CsLiI2 (Immm)
functional: DFT-r2SCAN
average volume per atom: 43.1 Å3/atom

Ti6CuSn2 (P-62m)
functional: HSEsol
electronic DOS in a window of about ±0.2 eV centered on the Fermi energy: 0.678 states/eV per atom

Br4 Ge1 Na2 (Cmmm, no. 65)
functional: DFT-r2SCAN
average volume per atom: 29.5 Å3/atom

Ga2 S2 Se1 (Cc, no. 9), biaxially strained by -3% in the (001) plane
functional: DFT (LDA)
ΔE vs. the undeformed cell: 12.47 meV/atom
average in-plane stress (tensile positive): -3.272 GPa